With r²SCAN+rVV10, we obtain for an isolated Rh adatom at an Ta-alloyed A-type step edge on Rh(111) (Ta in alternate edge sites) (remark: this method missed its lab check on barriers; the program warned about an electronic state; the slab's magnetism may be an artefact; the added element's arrangement is assumed) a diffusion barrier for hopping along the lower step edge of 1.001 eV.